Simulation summary

| Formula | Space group | Theory | Result |
|---|---|---|---|
| tetragonal Y$_{3}$Ir$_{4}$Pb$_{2}$ | I4/mmm | DFT-r2SCAN | crystal density 12.49 g/cm³; energy relative to competing phases 258 meV per atom; E$_{coh}$ 5.66 eV per atom; density of states at the Fermi level 0.52 per eV per atom |
| Mg2PdGeO6 | R3 | r²SCAN+rVV10 | crystal density 5.35 g/cm³; energy relative to competing phases 11 meV per atom; E$_{coh}$ 4.91 eV per atom |